| formula | space group | case | functional | remark | result |
|---|---|---|---|---|---|
| Cu (111), bare | - | reaction [C4H9S]* + HfCp(NMe2)3 → NMe2* + [C4H9S]Hf(C5H5)(NMe2)2* (HfCp(NMe2)3 = (cyclopentadienyl)tris(dimethylamido)hafnium) at a full inhibitor layer of diethyl sulfide (bound by Et2S → C4H9S* + ½ H2; 2.7 per nm²), less one molecule per cell,, 1.48 nm² supercell | rev-vdW-DF2//r2SCAN+rVV10 | not checked against measurements | reaction energy to the adsorbed products, relative to the separated reactants 0.57 eV |
| a-Si3N4 with 4.3 NH2 sites and 4.3 NH sites per nm² of surface | - | Si atom (bonded to H and 3 Cl, and to N of the surface) of intact adsorbed SiHCl3, surface coverage 0.86 nm⁻² | PBEsol ΔSCF on r2SCAN+rVV10 geometries | its lab check passed, but had no case like this; one small patch, and a learned potential made the glass; the surface is metastable, as it has a lower form | Si 2p3/2 core-electron binding energy (CEBE) from the adsorbate-free substrate's vacuum level on a scale anchored to one measured line 106.65 eV; E_B(Si 2p3/2) − E_B(substrate Si 2p3/2) 1.54 eV |
| interstitial molecular O2 in amorphous InGaZnO4 quenched at 270 K/ps | - | - | hybrid DFT (HSE06) | a learned potential made the glass; not checked against measurements, and a related check on crystals missed | standard deviation over sites beside voids of the effective correlation energy U 0.39 eV |
| near-interfacial N-centered dangling bond (back-bond atoms: 2 Si) in a nitrided-SiO2-on-Si(110) structure | - | 0.3 Å into the amorphous SiO2 from interface 2, total charge 0, reaction: N-H → bare N + H in a nearby bond | HSE06 + transition-state theory with a kT/h prefactor | one path at one site in one model; not checked against measurements | log10 of the forward rate constant (s⁻¹) from the ZPE-corrected barrier at 125 °C -25.2; log10 of the forward rate constant (s⁻¹) from the ZPE-corrected barrier at 400 °C -9.4; log10(k_rev/s⁻¹) with zero-point energy correction at 125 °C 1.0; log10(k_rev/s⁻¹) with zero-point energy correction at 400 °C 6.1 |
| reaction Sc(Me-amd)3(g) + 3/2 [AlH(CH3)2]2(g) → Al3Sc(s) + 3 CH3CHNCH3(g) + 3/2 C2H4(g) + 3 HCN(g) + 3 H2(g) + 3 CH4(g) | - | Me-amd: N,N'-dimethylacetamidinate | ωB97M-V with measured sublimation enthalpies and rev-vdW-DF2's formation energy of the solid | this method missed its lab check | heat of reaction at 298 K (ΔH) 8.05 eV |
| columbium | - | substitutional tin impurity (Sn_Nb) | DFT (r2SCAN) | the same calculation in PBEsol missed its lab check | principal value of the isotropic elastic dipole tensor, P (positive = expansive) 3.2 eV |
| aluminium nitride | - | missing nitrogen atom (v_N), charge 0, spin 1/2, about Cs symmetry, nucleus: N with 4 Al at 1.88 to 1.89 Å, 1.88 Å from the atom with the most spin | hybrid DFT (HSE06) | - | p-orbital spin population in the atom's PAW sphere 0.033 electrons |
| dissociation of adsorbed SiHCl2 into adsorbed SiCl2 and H on the Co/Si-terminated CoSi(100) surface | - | - | r2SCAN+rVV10//rev-vdW-DF2 | not checked against measurements; the slab's lower magnetic state isn't used | reaction energy with each species adsorbed separately 0.32 eV |
| F in place of O at the 180° domain wall on (11-20) in R3c LiNbO3 | - | the Y wall, charge +1, defect at (0.625, 0.875, 0.25) of the non-polar parent's rhombohedral cell, one defect per 82 Å² of wall | LDA on r2SCAN+rVV10 geometries | not checked against measurements | DW migration barrier, defect-free, same wall area 0.141 eV |
| aqueous F⁻ attack on cluster-modeled low-k organosilicate (SiF3-CH3) with Si-C bond rupture | - | plus 3 explicit H2O, etchant conc. 1 M, proceeding associatively | DLPNO-CCSD(T)/CBS//B3LYP-D4 plus ωB97M-V/SMD solvation | this method missed its lab check | ΔG of the reactant complex vs. separated reactants (25 °C) 37.5 kJ/mol; Gibbs energy of the first transition state relative to the separated reactants (Si-F forms and Si-O forms, 25 °C) 98.1 kJ/mol; free energy ΔG of the reaction intermediate referenced to infinitely separated reactants (adduct, 25 °C) 26.1 kJ/mol; relative free energy of TS2 at 25 °C (Si-C cleavage and H transfer, separated reactants taken as zero) 133.6 kJ/mol; ΔG of the product complex vs. separated reactants (25 °C) -104.8 kJ/mol |
| (101)-oriented α-cristobalite SiO2 with a single-silanol surface concentration of 4.9 × 10¹⁴ cm⁻² | - | Hf atom (in Cl3H3HfO4Ta; bonded to 2 O and 3 Cl, and to O of the surface) of the adsorbed product of the step Ta-O-H* + HfCl4 → Ta-O-HfCl3* + HCl (earlier: TaCl5 binds at O-H and loses Cl as HCl, then H2O replaces the grafted group's Cl with OH, releasing HCl (four times)), surface coverage 0.61 nm⁻² | r2SCAN ΔSCF on r2SCAN+rVV10 geometries | not checked against measurements; the product may have lower forms; less sure for a transition metal in a compound | XPS chemical shift of Hf 4f7/2 vs. Hf bonded to 4 Cl in HfCl4(g) -1.38 eV; initial-state contribution to the Hf 4f7/2 core-level shift relative to Hf bonded to 4 Cl in gas-phase HfCl4 -0.68 eV; Hf 4f7/2 final-state shift (screening part only) vs. Hf bonded to 4 Cl in HfCl4(g) -0.70 eV |
| wurtzite CdS | P63mc | interstitial Ti | hybrid DFT (HSE06) | this charge state isn't settled | r_min(Ti–S), charge state q = +3 2.38 angstrom; r_min(Ti–S), charge state q = +2 2.69 angstrom |
| P42/nmc-phase HfO2 whose cation sites are 3.12% Ta and whose anion sites are 1.56% N | - | fully relaxed, single Hf31TaO63N SQS | r2SCAN+rVV10 | this method missed its lab check; the tetragonal cell is distorted, and is tetragonal only on average; the cell is held, and may deform if free; functionals disagree widely; the atoms moved further after the cell was relaxed, which leaves some stress | mean strain-clamped static permittivity, electronic plus ionic 35.4; lowest principal low-frequency permittivity at constant strain, electronic plus ionic 18.3; ε_2^S (static, ε_1^S ≤ ε_2^S ≤ ε_3^S, principal values) 35.6; ε_max^S (static, largest principal value) 52.4 |
| K + W system (two neutral atoms in free space) | - | lowest state found, E(AB) − E(A) − E(B) | scalar-relativistic LDA | not checked against measurements; lacks spin-orbit coupling, which matters here | V(r = 1 Å) 139.8 eV; V(r = 1.1 Å) 89.85 eV; V(r = 1.2 Å) 58.70 eV; V(r = 1.3 Å) 38.53 eV; V(r = 1.4 Å) 25.35 eV; V(r = 1.5 Å) 16.38 eV |
| In2O3(111) (bixbyite, fluorinated, bridging F at 3.4 nm⁻²) | - | surface In atom (bonded to 5 O; 1.2 Å below the surface's top heavy atom; one of 3 alike) | PBEsol ΔSCF on r2SCAN+rVV10 geometries | its lab check passed, but had no case like this; its calibration, in a metal, may not carry over | indium 3d5/2 ionisation energy referred to the vacuum level and calibrated against one measured line 449.91 eV |
| monoclinic P21/c ZrO2 co-doped with Mg (3.12%) and Mo (3.12%) on the cation sublattice | - | fully relaxed, single Zr30MgMoO64 SQS | DFT-PBEsol | not checked against measurements | direction-averaged optical permittivity 5.41 |